DFT results

Pb at the Sn position in Ga2SnBi2 in I4/mmm (1 in 5) was studied in hybrid DFT (HSE06), where its density of states N(E) averaged over approximately E_F ± 0.4 eV equals 0.480 states/eV per atom. Within DFT (PBEsol), LuPt2Si2 in P4/nmm is found to have a density of states N(E) averaged over approximately E_F ± 0.4 eV of 0.452 states/eV per atom.